crystal  system  functional  remark  scatter (1σ) of the core-level O 1s binding-energy shift (over 24 sites) [eV]
amorphous InGaZnO4 with a low mass density of 5.53 g cm⁻³  O atom (of those within 4 Å) whose 1s level changes most at an O vacancy holding one H (charge -1; with two electrons trapped on metals)  HSE06 ΔSCF on r2SCAN geometries  not checked against measurements; a learned potential made the glass; some sites may ionize in a larger cell; some sites aren't minima in HSE06; some sites include a lasting rearrangement of the glass; most sites are probably less stable than at charge +1  0.60